Calculated properties

PBE0-D3(BJ)//ωB97X-D3(BJ) gives the gas-phase oxidative addition Pt(CH3)2(CO) + SiH2Cl2 → PtH(SiHCl2)(CH3)2(CO) (remark: the same calculation in ωB97M-V missed its lab check on transition metals' reaction enthalpies; the bond is only partly broken in the product) an enthalpy of reaction at 298 K of -92.8 kJ mol⁻¹.

r²SCAN+rVV10 gives the reaction Ta-O + H2S → Ta-SH + H-O of one molecule with one Ta-O bond in a-Ta2O5 (pre-reaction complex at a representative 2.02 Å Ta–O bond, attacked Ta coordinated by 6 O, leaving O by 2 Ta at 167° to that bond) (remark: a learned potential made the glass; other bonds change too) a Bader atomic charge Q of the attacked tantalum centre of 2.99 e, a leaving O Bader charge of -1.12 e, a QTAIM charge of the molecule's S atom of 0.04 e and an AIM charge on the hydrogen atom being transferred of -0.03 e.

r²SCAN+rVV10 gives the etch step *Mg + *OH + HF(g) → *Mg-F + H2O(g) (HF turning OH into H2O) on hydroxylated MgO(111) slab bearing 13.1 bridging OH per nm² (periodic slab with a lateral area of 0.91 nm²) (remark: the saddle may be that of another motion) a zero-point energy correction to the barrier relative to the adsorbed reactant of -0.01 eV and a zero-point energy correction to the TS energy with respect to the isolated reactants of 0.06 eV.

DFT-PBEsol predicts that an ordered substitutional alloy with As occupying 1/16 of the Cu sites in Cu (#225) (neutral Im-3m Cu15As cell, [110] uniaxial tensile loading, all other stresses relaxed to zero) (remark: not checked against measurements; earlier instabilities weren't tested) has an ideal tensile strength σ_ideal at the first Cauchy stress maximum of 4.89 GPa, an engineering strain at the peak of the tensile stress–strain curve of 7.5 % and a relative change in theoretical tensile strength σ_th vs. the pure host of -13.8 %.

hybrid DFT (HSE06) gives Pt interstitial inside the layer of free-standing monolayer 2H-MoTe2 (remark: may be a broken-symmetry spin state; such sites, shapes and spins missed their lab check) a net spin polarization N_↑ − N_↓ in the 0 charge state of 0.0 μ_B and a net spin polarization N_↑ − N_↓ in the -1 charge state of 1 μ_B.

DFT (r2SCAN) gives a Zn atom (bonded to 4 O; 3.40 Å from the defect) at an O vacancy (charge 0; the missing O was bonded to 2 Ga and 1 Zn; nearest metals Ga at 1.6 Å, Ga at 1.8 Å, Zn at 2.5 Å, Zn at 3.0 Å and Zn at 3.4 Å) in amorphous Ga-Zn oxide (Ga:Zn = 1:5) (remark: not checked against measurements; a learned potential made the glass; with the core hole its sign may differ) a Zn 1s binding energy shift in the initial-state approximation, relative to the Zn mean in the pristine film of 0.08 eV and a defect-induced initial-state shift in the Zn 1s binding energy of the same atom of -0.06 eV.

LC-ωPBE-D3(BJ)/SMD//B3LYP-D4 predicts that the aqueous cleavage of the Si-H bond of SiH(SiH3)2-H (a cluster model of silicon) by HF (no further explicit waters, etchant at 1 mol/L, direct path with no adduct) (remark: this method missed its lab check) has a Gibbs free energy of association of the separated reactants into the reactant complex at 25 °C of 20.4 kJ mol⁻¹, a Gibbs energy of the activated complex minus that of the isolated reactants at 25 °C (Si–F formation and Si–H rupture with transfer of hydrogen) of 171.4 kJ mol⁻¹ and a G_rel of the product complex (25 °C, reference: infinitely separated reactants) of -55.9 kJ mol⁻¹.

ωB97M-V//r²SCAN+rVV10 predicts that the reaction O-H* + TaCl5 → O-TaCl4* + HCl (first ligand exchange) on amorphous HfO2 with 6.7 OH/nm² (1.19 nm² slab cell) (remark: not checked against measurements; one patch of a glass that a learned potential made; other bonds change too) has a pre-reaction adsorption energy, negative when bound of -2.44 eV.

rev-vdW-DF2 gives cyclo[CH2CH2CH2CH2CH2CH2] adsorbed on Si/Ti-terminated Ti5Si3(0001) (remark: this method missed its lab check; the program warned about an electronic state) an E_ad (negative = bound) of -0.70 eV and a formation energy (reference species: CH4(g), H2(g)) of 3.11 eV.

PBEsol + harmonic transition-state theory on rescaled r²SCAN geometries and vibrations predicts that interstitial nitrogen (N_i) diffusion in Al3Ni2 (#164) (along the fastest diffusion direction, in the (001) plane) (remark: not checked against measurements; the lowest interstitial has a host atom off its site, which may take a high barrier to reach; in the undisturbed crystal it would dissolve less, bind to vacancies more strongly and perhaps move faster; the barrier within one plane is at rougher settings; one hop wasn't confirmed by a DFT saddle, so a barrier may be higher; reaching this path from the most stable site may cost more) has a log₁₀[D(100 °C)/(m² s⁻¹)] of -16.1, a log₁₀[D(400 °C)/(m² s⁻¹)] of -12.4, a log₁₀[D(800 °C)/(m² s⁻¹)] of -10.7, a diffusion E_a (local Arrhenius slope, 400 °C) of 0.61 eV and a log10 of the diffusion pre-exponential factor D_0 (m²/s) at 400 °C of -7.9.

ωB97M-V//r²SCAN+rVV10 gives NF3 adsorbed on bare InP(110) (coverage 0.68 per nm², intact) (remark: the same calculation in r2SCAN+rVV10 missed its lab check; at best metastable, as a reacted form is lower in r2SCAN+rVV10) an energy of adsorption, negative when adsorption is favorable of -0.27 eV.

r²SCAN+rVV10 gives the etch reaction SrF2(s) + 2 CH3OH(g) → Sr(OCH3)2(g) + 2 HF(g) of bulk SrF2 crystal (Fm-3m) a ΔE_overall per atom removed of 6.06 eV.

DFT-PBEsol gives the band of the O-H stretch of hydrogen-bonded OH bonded to Si (one mode per cell) at the reacting site before the step O-Hf(OMe)3* → O-HfH(OMe)2* + H2C=O (earlier: Hf(OMe)4 monomer binds at O-H and loses OMe as MeOH) on α-cristobalite SiO2(101) with 4.9 single silanols per nm² (1.6 nm² cell) an average bond length for the stretching mode of 0.996 Å.

ωB97X-D3(BJ) gives the gas-phase insertion transition state [NiCl2···SiF2]‡ leading to Ni(SiClF2)Cl (singlet-state reaction) (remark: spin-contaminated) a magnitude of the imaginary vibrational frequency of 268 cm^-1, a r_Ni–F (extra reactant–reactant bond) of 2.10 Å, a Mayer bond order (MBO) of the additional Ni–F bond linking the reactants of 0.25, an overall charge on the first reactant's atoms by Hirshfeld (stockholder) partitioning of 0.01 e and a magnitude of the net spin population on the first reactant's atoms of 0.13.

r²SCAN ΔSCF gives Cl on O's site next to Mg on Al's site in alpha-Al2O3 (R-3c) (charge 0, atom: Cl with 3 Al at 2.12 to 2.24 Å, 1 Mg at 2.29 Å and 5 O at 2.70 to 2.71 Å, part of the defect) (remark: such values missed their lab check, which had only other elements) a Cl 2p BE shift referenced to the chlorine-on-oxygen defect with charge +1 of -0.67 eV, a Cl 2p BE shift due to initial-state effects, relative to the Cl-on-O defect at q = +1 of -0.74 eV and a Cl 2p XPS shift due to final-state effects (referenced to chlorine substituting for oxygen in the +1 charge state) of 0.07 eV.

DFT (r2SCAN) predicts that Pt migration by the interstitial mechanism in zinc-blende ZnS (F-43m) (path: the lowest for long-range travel, charge 0) (remark: not checked against measurements) has a migration energy barrier of 1.07 eV, an activation volume for migration (positive when the barrier increases with pressure) of -3.6 Å3, a dE_m/dε for in-plane biaxial strain, (001) plane (ε > 0 in tension, min. over orientations) of -5 meV/%, a dE_m/dε for in-plane biaxial strain, (001) plane (ε > 0 in tension, max. over orientations) of 24 meV/%, a (∂E_m/∂ε)_min over orientations, uniaxial stress along [110], tension positive of -49 meV/% and a (∂E_m/∂ε)_max over orientations, uniaxial stress along [110], tension positive of 44 meV/%.

ωB97M-V/SMD//B3LYP-D4 predicts that Hf-O bond breaking by H3PO4(aq) in HfO2 modeled as a Hf(OH)F2-OHf(OH)3 cluster (3 added explicit waters, c(etchant) = 1 mol/L, via initial addition of the new group to the metal) (remark: this method missed its lab check; the change with temperature is unreliable; the metal has fewer neighbors than in many solids, so may react far more easily than its film; the metal may hold too few waters; ωB97M-V's barriers on metals are below measured ones; forms with a further bridge, which can be much lower, were left out) has a largest free energy barrier at 80 °C measured from the reactants or any preceding on- or off-pathway minimum of 59.7 kJ mol⁻¹, a lg(k/s⁻¹) per bond from Eyring theory at 80 °C and c(etchant) = 1 mol/L of 4.0, a largest free energy barrier at 160 °C measured from the reactants or any preceding on- or off-pathway minimum of 64.6 kJ mol⁻¹ and a lg(k/s⁻¹) per bond from Eyring theory at 160 °C and c(etchant) = 1 mol/L of 5.2.

r²SCAN+rVV10 gives tetragonal (P42/nmc) HfO2 with Nd on 6.25% of the cation sites and compensating vacancies on 1.56% of the O sites (clamped to the polar phase's (001) plane at -2% biaxial strain, in its own lowest orientation, one quasi-random Hf30Nd2O63 cell) (remark: the tetragonal cell is distorted, and is tetragonal only on average) an average AIM (Bader) charge of Nd of 2.21 e.

DD-r²SCAN predicts that lanthanum on the hafnium site in zircon-type HfSiO4 (spin-polarized, total moment 1 μB at charge state 0 and 0 μB at charge state -1) (remark: such values missed their lab check) has a relaxation energy in charge state 0, from the equilibrium geometry of charge state -1 of 0.95 eV, a Huang-Rhys parameter for charge state 0, from the relaxed geometry of charge state -1 of 26, an effective phonon frequency ħΩ for charge state 0 in the 0/-1 configuration coordinate diagram of 28 meV, a relaxation energy in charge state -1, from the equilibrium geometry of charge state 0 of 1.79 eV, a Huang-Rhys parameter for charge state -1, from the relaxed geometry of charge state 0 of 51 and an effective phonon frequency ħΩ for charge state -1 in the 0/-1 configuration coordinate diagram of 31 meV.

ωB97X-D3(BJ) gives the oxidative addition reaction Pt(CH3)2(CO)2 + SiH2Cl2 → PtH(SiHCl2)(CH3)2(CO)2 in the gas phase a reaction entropy ΔS_r (298 K, 1 bar) of -177.4 J/(mol K) and a ΔZPE of reaction of 5.2 kJ mol⁻¹.

DFT (r2SCAN) gives the carbon-aluminum pair (C_B–Al_B) in hexagonal BN (at the measured lattice, charge +1, atom: Al with 4 N at 1.74 to 2.04 Å, part of the defect) a ground-state q_Bader(Al) of 2.41 e.

DFT (r2SCAN) predicts that substitutional As on the Ga site at the Ga core of a Lomer dislocation in GaAs (#216) (Burgers vector 1/2⟨110⟩, line along ⟨110⟩, glide plane (001), core structure: 5/7 ring, one defect per 16.0 Å of line) (remark: the crystal between the cell's cores is strongly sheared) has a d_NN(As) at the dislocation core, q = +2 of 2.44 Å, a q_Löwdin(As) at the dislocation core, defect charge q = +2 of 0.22 e, a core-centre distance of the minimum-energy site, charge +2 of 2.1 Å and a percentage excess in Voronoi volume, in the pristine core, at its preferred site in charge state +2 of 1.9 %.

DFT (r2SCAN) predicts that an O atom (bonded to 2 Ga and 1 Zn; 3.25 Å from the defect) at an O vacancy holding one H (charge -1; as H on metal; the missing O was bonded to 1 In, 1 Ga and 1 Zn; nearest metals In at 1.6 Å, Zn at 1.9 Å, Ga at 2.1 Å, Ga at 3.1 Å and Ga at 3.3 Å) in amorphous In-Ga-Zn oxide (In:Ga:Zn = 1:2:1) (remark: not checked against measurements; a learned potential made the glass; it may ionize in a larger cell; metals trap two of the electrons, and in HSE06 such forms are almost never as stable as charge +1; includes a lasting rearrangement of the glass; without the cell's charged background, about 0.2 eV higher per unit of positive charge; with the core hole its sign may differ) has an O 1s binding energy shift in the initial-state approximation, relative to the O mean in the pristine film of 0.16 eV and a defect-induced initial-state shift in the O 1s binding energy of the same atom of 0.02 eV.

HSE06 on r²SCAN geometries predicts that an O atom (of a hydroxyl; neighbours Zn at 1.89 Å (which has 4 O), Zn at 1.97 Å (5 O); H at 0.968 Å; 0.97 Å from the defect) at interstitial H (charge -1; as a hydroxyl; nearest metals Zn at 2.4 Å, Zn at 2.5 Å, Ga at 2.9 Å, Ga at 3.2 Å and In at 3.3 Å) in amorphous In-Ga-Zn oxide (In:Ga:Zn = 3:1:2) (remark: such values missed their lab check; a learned potential made the glass; it may ionize in a larger cell; metals trap two of the electrons, and in HSE06 such forms are almost never as stable as charge +1; includes a lasting rearrangement of the glass; the sign means little, as η is near 1) has a C_Q(¹⁷O) of 6.98 MHz and an electric field gradient asymmetry parameter of 0.93.

r²SCAN+rVV10 with HSE06 band edges predicts that Ta on Ge's site in Ge4SeS3 (P-1) (an ordered alloy, on the 2i site with 3 S neighbours at a mean 2.44 Å) (remark: spin-orbit coupling matters here, and is left out; less sure for a partly filled d or f shell; a charge may not be stable) has an E(3+/2+) - E_VBM of 0.10 eV, an E_CBM - E(3+/2+) of 1.52 eV, an E(1-/2-) - E_VBM of 1.35 eV and an E_CBM - E(1-/2-) of 0.26 eV.

HSE06-D3(BJ)//r²SCAN+rVV10 gives the reaction OH* + MeOH → OMe* + H2O (surface group's replacement) on wurtzite-phase ZnO(0001) ALD starting surface with 5.6 bridging hydroxyls (OH) per nm² (1.08 nm² slab cell) (remark: not checked against measurements; the polar slab has an unscreened field; the product isn't quite the equation's) an overall reaction energy, from separated reactants to separated products of 0.03 eV, a reaction energy from separated reactants to adsorbed products, before desorption of -1.28 eV and a desorption energy of the gas-phase product of 1.31 eV.

r²SCAN+rVV10 predicts that a shorted capacitor of polar (Pca21) ZrO2 (001) between W(110) electrodes (8 cation planes thick, bcc W strained to fit the film, abrupt single-domain model, polarization counted from cubic fluorite, with 1 O added for each outermost cation at its top interface, polarized toward the top interface) (remark: the same calculation in HSE06 missed its lab check) has an electron barrier Φ_e at the interface with negative bound polarization charge of 1.52 eV, a Schottky barrier for electrons Φ_Bn (P toward the contact) of 1.29 eV, a hole injection barrier at the electrode from which the polarization points away of 2.89 eV and a hole barrier Φ_h at the interface with positive bound polarization charge of 3.12 eV.

r²SCAN ΔSCF on r²SCAN+rVV10 geometries predicts that a C atom (bonded to 2 H and 2 C) of intact adsorbed EtCOOH on clean Co(0001) (at a coverage of 1.19/nm²) (remark: not checked against measurements) has an initial-state part of the C 1s shift (relative to C bonded to 2 H and 2 C in gaseous EtCOOH, after adding the adsorbate-free surface's work function) of 1.62 eV.

r²SCAN ΔSCF on r²SCAN+rVV10 geometries predicts that a surface C atom (bonded to 3 Si, and to P of the adsorbate; level with the adsorbate-free surface's top heavy atom) beside reacted PH3 (split into PH2 (on C) and H (on Si)) on clean 4H-SiC (11-20) (at a coverage of 0.93/nm²) (remark: its lab check passed, but had no case like this; other products may be lower) has a BE(C 1s) relative to E_vac of the surface prior to adsorption (single-line experimental calibration) of 289.14 eV, a C 1s binding energy shift relative to the substrate peak of 1.33 eV, an initial-state term of ΔE_B(C 1s) relative to the substrate line of 1.27 eV and a relaxation contribution to the C 1s chemical shift with respect to the substrate peak of 0.06 eV.

LAK on r²SCAN+rVV10 geometries gives 2H-MoTe2 (P63/mmc) with Nb on 4.17% of the Mo sites (5.4×10²⁰ cm⁻³) (bulk layered crystal, periodic array of neutral dopants, at the undoped r2SCAN+rVV10 lattice, no spin-orbit coupling) (remark: the same calculation in HSE06 missed its lab check; the sampled k-points may miss some valleys) a hole optical mass in the jellium-doped pure host at equal carrier density of 1.18 m₀ and an unscreened plasma energy of the undoped host at the same hole concentration with a jellium background of 0.794 eV.

r²SCAN+rVV10 gives one triplet O2 molecule in amorphous TiSi2O6 (remark: not checked against measurements; a learned potential made the glass; the search can miss sites where the gas takes an electron or reacts) an incorporation energy at the lowest-energy site (relative to the isolated gas species, negative if bound, median of 5 supercells) of -0.32 eV and an incorporation energy with zero-point correction at the most stable site (from the free gas, negative if exothermic, median over 5 cells) of -0.30 eV.

r²SCAN+rVV10 predicts that Sr/W-codoped ZrO2 in the antipolar Pbca phase, 3.12 cation% Sr and 3.12 cation% W (zero pressure, one Zr30SrWO64 SQS) has a unit-cell volume per cation site of 33.83 Å3.